DFT results

formula; symmetry; case; method; remark; result
intermetallic ScFe₂Al₄; I4/mmm; Ge dopant on an Al site, 1 of 16 replaced; r2SCAN+rVV10; -; "average DOS within approximately ±0.4 eV of the Fermi level 0.497 states/eV per atom; spin polarization around the Fermi energy -14.98 %; total spin moment per cell 16.51 Bohr magnetons; largest single-site spin moment (m_max) 2.335 Bohr magnetons"
Hf2Ti2Se7Te; -; neutral Se vacancy (site 3 of 7) in a sheet, 36-atom cell; r2SCAN; -; average DOS within approximately ±0.4 eV of the Fermi level 0.392 states/eV per atom
LaZrTe3; C2/m; -; HSE06; -; average DOS within approximately ±0.4 eV of the Fermi level 0.439 states/eV per atom
Co₄CN; Fdd2; -; OFR2; -; average DOS within approximately ±0.4 eV of the Fermi level 0.952 states/eV per atom
CaYLi2Pb2; C2/m; -; vdW-DF2; -; average DOS within approximately ±0.4 eV of the Fermi level 0.411 states/eV per atom
intermetallic Ti₃Cu₄Al₂; P3̄m1; Ga dopant on an Al site, 1 of 8 replaced; PBEsol; -; "average DOS within approximately ±0.4 eV of the Fermi level 0.609 states/eV per atom; spin polarization around the Fermi energy 12.77 %; total spin moment per cell 5.015 Bohr magnetons; largest single-site spin moment (m_max) 0.528 Bohr magnetons"
Sr2CaPt6PdB2; C2/m; Ag substituting for Pt, 1 in 18; HSE06; -; average DOS within approximately ±0.4 eV of the Fermi level 0.194 states/eV per atom
intermetallic Ir₂Cu₃Al₅; C2/m; neutral Al vacancy defect (next to 5 Al, 4 Cu and 2 Ir), periodic cell with 30 atoms; v2-sregTM; -; average DOS within approximately ±0.4 eV of the Fermi level 0.346 states/eV per atom
SnGeSe₃; P3̄1m; -; MS-B86bl; -; average DOS within approximately ±0.4 eV of the Fermi level 0.348 states/eV per atom
Cr3C2; Cmcm; Mo substituting for Cr (site 2 of 2), 1 in 18; PBEsol; -; average DOS within approximately ±0.4 eV of the Fermi level 0.752 states/eV per atom
Bi2Te3-type In₂Te₃; -; Sc dopant on an In site, 1 of 14 replaced; r2SCAN+rVV10; -; average DOS within approximately ±0.4 eV of the Fermi level 0.298 states/eV per atom
intermetallic TiWNiCu; P4mm; Zr dopant on a Ti site, dopant: Zr, 25%; vdW-DF-cx; doubtful: the average over energy may be far from the value at the Fermi level itself, and can even change the other way; average DOS within approximately ±0.4 eV of the Fermi level 0.881 states/eV per atom
TiMoC2; R3m; -; r2SCAN+SOC; -; average DOS within approximately ±0.4 eV of the Fermi level 0.084 states/eV per atom
Zr6CoSn2; P-62m; -; HSE06; -; average DOS within approximately ±0.4 eV of the Fermi level 0.754 states/eV per atom
LaRhP (lanthanum rhodium phosphide); I4₁md; Y dopant on a La site, 1 of 10 replaced; r2SCAN+SOC; -; average DOS within approximately ±0.4 eV of the Fermi level 0.534 states/eV per atom
Ta₂Se (tantalum selenide); P4/nmm; Ge dopant on a Ta site (13-fold site), dopant: Ge, 25%; rVV10; -; average DOS within approximately ±0.4 eV of the Fermi level 0.544 states/eV per atom